## vacancy-compensated Gd-doped Pca2₁ HfO2, Gd on 6.25% of cation sites and vacancies on 1.56% of O sites, -3% biaxially strained (001) film, disorder represented by a single Hf30Gd2O63 SQS, concerted polarization flip along the tetragonal pathway
r2SCAN results
remark: not checked against measurements
energy barrier for polarization reversal: 75.0 meV per formula unit
E_reversed − E_initial (dopants fixed in place): 29.1 meV per formula unit
Ps along c (ΔP/2): 55.9 μC cm⁻²

## 2H-tungsten(IV) selenide in P6_3/mmc, P substitutional on Se paired with a Mo substitutional on W, 2H phase, experimental lattice parameters, 0 charge state, Cs symmetry
PBEsol results
mean P–W distance (defect P to 2 W neighbours): 2.407 Å

## MoSi2 in I4/mmm, P trapped at a vacancy of Mo, P next to 7 Si and 1 Mo
r2SCAN results
remark: rough, from a coarse k-mesh
V_rel: 6.7 Å3

## the aqueous cleavage of the Ta-O bond of TaO(OH)2-OTaO(OH)2 (a cluster model of Ta2O5) by F⁻, 1 further explicit water, etchant at 1 mol/L, a path on which the metal first binds the new group
ωB97M-V/SMD//B3LYP-D4 results
remark: this method missed its lab check; the change with temperature is unreliable; the metal has fewer neighbors than in many solids, so may react far more easily than its film; the metal may hold too few waters; with so few waters the barrier may be far off; ωB97M-V's barriers on metals are below measured ones; forms with a further bridge, which can be much lower, were left out
largest free energy barrier at 80 °C measured from the reactants or any preceding minimum: 47.5 kJ/mol
log10 of the per-bond transition state theory rate in s⁻¹ at 80 °C in 1 M etchant: 5.8